[DFT-PBE] ZrTaCN (P4/mmm): E_f = -1.02 eV/atom
[PET-OMAD-S (machine-learned potential)] Cu2AlInTe4 (I-4): E_f = -0.24 eV/atom
[WC] W2Si3 (I4/mmm, no. 139) (remark: doubtful: it includes the strain energy of another functional's geometry): E_f = -0.18 eV/atom
[DFT (LDA)] wurtzite indium(III) nitride (P6_3mc, no. 186) (remark: doubtful: it includes the strain energy of another functional's geometry): E_f = -0.21 eV/atom; vs experiment: formation enthalpy -17.6 kJ/mol, or -0.0912 eV/atom (wurtzite, 298 K)
[MACE-MPA-0 (machine-learned potential)] CaSSe4 (Cmcm, no. 63): E_f = -0.48 eV/atom
[DFT-PBE] TaRe (P4/nmm, no. 129) (remark: doubtful: it includes the strain energy of another functional's geometry): E_f = -0.16 eV/atom
[DFT-PBEsol] TiPdGe (F-43m): E_f = -0.66 eV/atom
[DFT-PBEsol] NbMo2CN2 (P-6m2, no. 187): E_f = -0.74 eV/atom
[DFT (r2SCAN)] HfZrCN (P3m1): E_f = -1.37 eV/atom
[DFT-PBEsol] TaW2N3 (P-62m): E_f = -0.63 eV/atom
[rSCAN] InAl2NAs2 (I-4m2, no. 119): E_f = -0.50 eV/atom
[DFT (r2SCAN)] ZrPd2Si2 (I4/mmm, no. 139) (remark: doubtful: it includes the strain energy of another functional's geometry): E_f = -0.81 eV/atom